Computed values

| formula | symmetry | case | method | mean Fermi velocity [×10⁵ m/s] |
|---|---|---|---|---|
| La3Al11 | Immm | r2SCAN structure, axes a < b < c | LAK | 6.70 |
| AuAl | P21/m, monoclinic | after r2SCAN structural relaxation, unit cell with b < a < c | HSE06 | 12.8 |